Q: What does r2SCAN give for C on Si's site near the interface of nitrided SiO2 on the polar faces of 4H-SiC (0.9 Å into the amorphous SiO2 from interface 2, the C face, (000-1), of 4H-SiC against nitrided SiO2, at a site bonded to 1 C + 3 O) (remark: one site in one model; a metastable level in HSE06; includes a wider rearrangement of the stack; its depth differs with its charge; the same calculation in HSE06 missed its lab check)?
A: The -1/-2 CTL referenced to the 4H-SiC VBM is 2.04 eV.